Computed values

HSE06 hybrid DFT gives the (110) surface plane of L21 AlCo2Zr (8.5 Å thick layer) (remark: doubtful: it includes the strain energy of another functional's geometry) a surface energy of 2.01 J/m2.

DFT (PBEsol) gives the (11-20) surface plane of CdCrIO6 in P312 (10.2 Å thick layer) (remark: not the ground state) a surface energy of 0.33 J/m2.

r2SCAN meta-GGA gives the (100) surface plane of intermetallic Np2Ni2In in P4/mbm (7.0 Å thick layer) (remark: not the ground state; doubtful: it includes the strain energy of another functional's geometry) a surface energy of 1.41 J/m2.

MEAM (force field) predicts that the (111) surface plane of niobium metal in Fd-3m (11.0 Å thick layer) has a surface energy of 2.15 J/m2. In experiments on Nb (Im-3m), the mean surface energy is 2.1 J/m² (high temperature, near melting point).